Relaxed structures from a DFT study of interstitial H in amorphous In-Zn oxide (In:Zn = 1:2)

They can include metastable forms and reference structures, such as a clean host or a free molecule. Learned potentials proposed many of the starting structures, and made any amorphous part.

A periodic cell (HIn24O84Zn48, charge +1), relaxed in r2SCAN:
157
Lattice="12.443 0 0 0 12.443 0 0 0 12.443" pbc="T T T"
Zn 10.784 6.395 0.002
In 1.57 10.959 0.003
O 11.529 11.473 0.034
O 8.831 5.998 0.096
O 1.521 6.53 0.164
O 8.937 9.565 0.231
O 3.791 10.776 0.202
Zn 7.699 1.821 0.518
In 4.368 0.387 0.624
In 3.729 6.137 0.56
In 11.059 9.492 0.635
O 2.152 0.279 1.047
O 4.199 8.179 1.009
O 4.822 2.39 1.129
Zn 0.707 1.633 1.224
O 8.505 0.078 1.287
O 11.109 1.975 1.311
Zn 6.139 7.648 1.307
O 6.55 10.43 1.44
O 5.793 5.693 1.526
O 11.262 7.537 1.503
O 0.747 9.652 1.457
O 0.77 3.767 1.744
Zn 3.187 3.273 1.783
In 7.889 5.132 1.888
In 0.991 7.59 1.892
In 10.531 12.423 1.892
O 7.622 3.002 2.107
In 4.497 10.016 2.102
In 8.329 9.581 2.31
Zn 11.35 3.591 2.401
O 7.793 7.59 2.375
O 3.288 5.184 2.482
O 10.329 10.279 2.571
Zn 6.971 12.004 2.575
O 4.515 12.065 2.68
Zn 5.783 2.576 2.824
O 9.836 4.836 2.771
O 0.048 0.073 2.859
Zn 2.515 0.165 3.023
Zn 10.65 6.574 3.047
O 2.564 2.097 3.217
Zn 1.511 4.826 3.222
Zn 0.672 10.641 3.177
O 0.112 6.174 3.358
O 2.324 7.764 3.518
Zn 8.382 1.877 3.636
In 5.064 5.482 3.576
O 6.593 1.027 3.734
O 5.149 8.95 3.722
O 9.875 0.633 3.97
O 7.176 5.355 4.021
O 7.75 10.729 4.001
O 2.347 11.071 4.226
O 11.429 3.15 4.338
Zn 7.984 7.1 4.311
O 5.002 3.505 4.437
Zn 10.561 9.449 4.389
O 0.009 9.326 4.469
Zn 5.09 0.159 4.564
In 11.934 1.092 4.603
Zn 9.577 4.098 4.591
O 9.944 7.536 4.562
In 0.741 7.426 4.903
In 3.667 8.307 5.011
In 2.921 2.748 5.145
O 1.875 4.68 5.148
Zn 6.343 9.748 5.055
Zn 8.931 11.799 5.148
O 8.244 2.902 5.295
H 2.958 0.063 5.361
O 4.632 6.381 5.466
Zn 6.616 3.964 5.632
O 7.305 8.182 5.731
O 3.557 0.742 5.757
Zn 1.302 10.341 5.784
O 0.911 2.084 5.937
O 5.605 11.347 5.922
O 0.001 11.878 5.884
In 12.361 4.17 5.981
O 9.92 10.303 6.003
O 10.251 4.834 6.229
Zn 10.506 6.756 6.311
O 1.908 8.478 6.347
Zn 3.32 5.343 6.469
O 0.016 6.329 6.526
Zn 6.209 6.952 6.749
O 4.683 8.933 6.702
Zn 8.61 9.107 6.827
O 8.565 0.095 6.989
Zn 8.058 1.944 6.985
O 3.267 3.506 7.143
O 7.234 5.241 7.157
Zn 11.076 11.307 7.179
Zn 6.775 11.942 7.344
In 1.154 0.531 7.375
O 6.222 2.651 7.41
In 4.21 10.818 7.471
O 2.126 11.093 7.622
Zn 9.096 4.48 7.731
O 9.633 7.692 7.708
Zn 1.317 7.245 7.79
O 7.542 10.23 8.048
O 12.243 3.676 8.074
O 3.069 6.396 8.106
O 11.701 0.407 8.28
In 4.384 2.033 8.26
Zn 4.212 7.946 8.356
O 5.201 0.048 8.477
O 9.111 2.652 8.467
Zn 1.731 3.421 8.487
Zn 11.041 2.203 8.554
Zn 6.353 4.169 8.664
O 6.136 7.492 8.731
O 2.318 1.585 8.771
Zn 8.924 11.299 8.81
Zn 8.192 6.677 8.88
O 10.779 10.468 9.043
O 0.092 7.269 9.278
O 3.927 9.643 9.314
O 9.812 5.381 9.388
In 11.881 5.225 9.515
In 10.612 8.41 9.464
Zn 2.07 10.386 9.512
Zn 6.894 9.178 9.551
O 4.635 3.698 9.693
Zn 3.362 5.315 9.779
O 1.499 4.705 9.964
O 7.184 5.225 10.025
O 8.598 8.216 10.082
Zn 8.918 1.672 10.223
O 10.925 1.683 10.444
In 11.419 12.096 10.421
Zn 5.41 12.281 10.416
O 1.141 11.831 10.518
O 8.888 12.179 10.488
Zn 5.931 6.51 10.579
Zn 1.979 1.196 10.709
O 6.134 10.493 10.775
O 4.042 6.735 10.939
O 3.929 1.072 11.045
Zn 8.76 4.697 11.015
Zn 0.872 7.721 11.111
O 1.992 9.259 11.138
O 11.348 8.131 11.428
In 4.374 9.089 11.41
Zn 4.452 2.936 11.52
O 11.509 4.758 11.635
O 8.764 2.9 11.718
O 0.872 2.283 11.8
O 6.347 7.952 11.813
Zn 10.903 2.769 12
Zn 8.306 7.836 11.952
O 6.387 0.552 12.077
In 1.137 4.337 12.113
In 7.676 11.245 12.082
O 3.228 4.184 12.356

A periodic cell (HIn24O84Zn48, charge +1), relaxed in HSE06:
157
Lattice="12.443 0 0 0 12.443 0 0 0 12.443" pbc="T T T"
In 1.596 10.941 0.009
O 11.496 11.469 0.031
O 8.832 5.997 0.113
O 1.521 6.543 0.176
O 8.934 9.575 0.229
O 3.802 10.771 0.201
Zn 7.713 1.821 0.517
In 4.366 0.387 0.625
In 3.721 6.15 0.564
In 11.05 9.498 0.632
O 2.148 0.263 1.042
O 4.214 8.181 1.001
O 4.8 2.385 1.132
Zn 0.702 1.625 1.214
O 8.511 0.078 1.287
O 11.109 1.975 1.311
Zn 6.147 7.633 1.296
O 0.741 9.66 1.448
O 6.558 10.432 1.437
O 5.803 5.69 1.538
O 11.267 7.55 1.495
O 0.778 3.78 1.743
Zn 3.182 3.291 1.785
In 7.892 5.126 1.904
In 0.984 7.606 1.888
In 10.527 12.426 1.892
O 7.619 3.007 2.105
In 4.524 10.017 2.086
In 8.33 9.594 2.298
Zn 11.361 3.581 2.413
O 7.793 7.617 2.375
O 3.299 5.204 2.482
O 10.319 10.281 2.563
Zn 6.983 12.006 2.572
O 4.516 12.055 2.667
Zn 5.781 2.569 2.817
O 9.838 4.837 2.777
O 0.027 0.085 2.859
Zn 2.528 0.182 3.012
Zn 10.657 6.577 3.038
O 2.563 2.111 3.219
Zn 1.518 4.85 3.223
Zn 0.667 10.656 3.172
O 0.123 6.2 3.349
O 2.31 7.788 3.515
Zn 8.37 1.873 3.644
In 5.071 5.471 3.575
O 6.585 1.022 3.731
O 5.116 8.972 3.726
O 9.874 0.634 3.973
O 7.175 5.37 4.017
O 7.75 10.723 3.995
O 2.325 11.112 4.229
O 11.438 3.143 4.349
Zn 7.986 7.118 4.301
O 5.005 3.512 4.431
Zn 10.556 9.453 4.389
O 0.003 9.342 4.465
Zn 5.087 0.144 4.563
In 11.931 1.088 4.604
Zn 9.593 4.099 4.603
O 9.95 7.535 4.559
In 0.732 7.455 4.889
In 3.662 8.29 5.009
Zn 6.333 9.746 5.046
In 2.906 2.738 5.145
O 1.869 4.658 5.15
Zn 8.928 11.796 5.151
H 2.947 0.059 5.332
O 8.25 2.906 5.295
O 4.627 6.376 5.454
Zn 6.622 3.961 5.63
O 3.543 0.738 5.725
O 7.303 8.187 5.731
Zn 1.306 10.353 5.774
O 0.902 2.075 5.941
O 5.591 11.338 5.932
O 12.439 11.889 5.891
In 12.365 4.168 5.983
O 9.918 10.306 6.008
O 10.271 4.832 6.236
Zn 10.512 6.755 6.309
O 1.9 8.482 6.334
Zn 3.317 5.333 6.466
O 0.026 6.333 6.491
Zn 6.221 6.945 6.744
O 4.654 8.934 6.698
Zn 8.614 9.101 6.835
O 8.541 0.09 6.993
Zn 8.059 1.943 6.987
O 3.268 3.49 7.133
O 7.245 5.235 7.167
Zn 11.09 11.297 7.186
In 1.158 0.53 7.37
O 6.22 2.642 7.423
Zn 6.76 11.918 7.354
In 4.202 10.811 7.471
O 2.133 11.103 7.624
Zn 9.119 4.466 7.736
O 9.647 7.691 7.714
Zn 1.305 7.233 7.773
O 12.246 3.685 8.074
O 3.06 6.394 8.1
O 7.548 10.222 8.06
O 11.727 0.392 8.295
In 4.383 2.035 8.259
Zn 4.21 7.946 8.352
O 5.181 0.046 8.479
O 9.133 2.637 8.458
Zn 1.732 3.413 8.489
Zn 11.062 2.189 8.563
Zn 6.35 4.166 8.667
O 6.13 7.485 8.724
O 2.321 1.578 8.766
Zn 8.924 11.304 8.814
Zn 8.199 6.662 8.888
O 10.776 10.465 9.055
O 0.08 7.26 9.275
O 3.93 9.643 9.319
O 9.823 5.37 9.393
In 11.886 5.222 9.524
In 10.608 8.409 9.467
Zn 2.081 10.396 9.521
Zn 6.899 9.169 9.556
O 4.624 3.69 9.687
Zn 3.351 5.323 9.787
O 1.494 4.7 9.969
O 7.183 5.219 10.03
O 8.606 8.2 10.081
Zn 8.931 1.668 10.218
O 10.934 1.655 10.449
In 11.428 12.082 10.428
Zn 5.403 12.273 10.421
O 1.139 11.819 10.545
O 8.854 12.181 10.487
Zn 5.934 6.516 10.574
Zn 1.978 1.185 10.71
O 6.136 10.488 10.782
O 4.046 6.733 10.948
Zn 8.753 4.7 11.027
O 3.926 1.067 11.06
Zn 0.868 7.73 11.111
O 2.003 9.258 11.142
O 11.344 8.143 11.424
In 4.384 9.09 11.411
Zn 4.432 2.937 11.522
O 11.524 4.763 11.634
O 8.776 2.895 11.711
O 0.885 2.294 11.803
O 6.35 7.954 11.806
Zn 10.912 2.761 11.994
Zn 8.308 7.843 11.954
O 6.378 0.544 12.096
In 1.14 4.34 12.119
In 7.671 11.252 12.082
O 3.226 4.207 12.356
Zn 10.785 6.4 12.442
